Computed values

Calculations on La$_2$Au$_4$Al$_3$Sn (space group P-4m2) with r2SCAN meta-GGA yield an electron occupation of the 3p subshell per aluminum atom of 2.3, a centre of gravity of the occupied Al 3p states with respect to the Fermi energy of -3.03 eV, an electron occupation of the 5s subshell per tin atom of 1.4, a centre of gravity of the occupied Sn 5s states with respect to the Fermi energy of -7.97 eV, an electron occupation of the 5p subshell per tin atom of 2.9 and a centre of gravity of the occupied Sn 5p states with respect to the Fermi energy of -3.55 eV.

With r2SCAN meta-GGA, we obtain for ScZrAu$_2$Ga$_2$ (space group P-6m2) an imaginary part of the interband dielectric function at 3 eV of 15 and an imaginary part of the interband dielectric function at 5 eV of 10.